Computed values

Crystal, Space group, Case, Method, Formation energy from the elements [eV/atom], experiment
magnesium cadmium telluride Mg₂CdTe₃, "Cmc2₁, #36", -, DFT-r2SCAN, -0.89, -
hafnium zirconium nitride HfZr₂N₂, "P3̄m1, #164", -, DFT-r2SCAN, -1.54, -
zirconium platinum hydride Zr₇Pt₁₀H, "Cmce, #64", spin-unpolarized, DFT-r2SCAN, -1.11, -
Rh6CuGa5, Cmmm, -, DFT-r2SCAN, -0.67, -
LiB6C, Amm2, -, r2SCAN+rVV10, -0.27, -
Nb₈Ti₈TlSb₇O₄₈, "P1, #1", -, DFT-r2SCAN, -2.60, -
potassium lithium tin telluride K₂Li₂SnTe₄, "Fmm2, #42", -, r2SCAN+rVV10, -0.94, -
Ca5Rh2, C2/c, -, DFT-r2SCAN, -0.33, -
Mg₂Fe₂Ti₂VO₂₄P₅, "P1, #1", -, r2SCAN+U, -2.62, -
yttrium silicide Y₃Si₂, "P4/mbm, #127", -, DFT-r2SCAN, -0.78, -
La₃NiPt intermetallic, "R3, #146", -, DFT-r2SCAN, -0.62, -
Mg5Tc2, I4/mmm, -, DFT-r2SCAN, 0.01, -
CrSi17N24, Pm, -, DFT-r2SCAN, -1.22, -
ordered CdSe₀.₅S₀.₅, "I4̄2d, #122", -, r2SCAN+rVV10, -0.75, -
yttrium molybdenum nitride YMoN₂, "Pnma, #62", -, DFT-r2SCAN, -1.31, -
gadolinium iridium boride GdIr₃B₂, "P6/mmm, #191", -, DFT-r2SCAN, -0.73, -
Sr₂Ag₃ intermetallic, "Cmcm, #63", -, DFT-r2SCAN, -0.27, -
bismuth indium selenide Bi₂In₄Se₉, "P2₁/m, #11", -, r2SCAN+rVV10, -0.59, -
Fe₆₄GeSi₆₃, "Pm3̄m, #221", spin-unpolarized, DFT-r2SCAN, -0.26, -
palladium platinum osmium fluoride Pd₈Pt₇OsF₄₈, "R3̄, #148", -, r2SCAN0, -1.70, -
C40 VSi2, P6422, -, DFT-r2SCAN, -0.46, "formation enthalpy = -122 kJ/mol, or -0.422 eV/atom (298 K, Knudsen effusion mass spectrometry)"
Tl4AgBr4F, Immm, -, HSE06+D3, -0.90, -
4Hc-TaSe2, P63mc, -, vdW-DF-cx, -0.82, -
cesium cadmium gold sulfide CsCdAuS₂, "Cmme, #67", -, DFT-r2SCAN, -0.89, -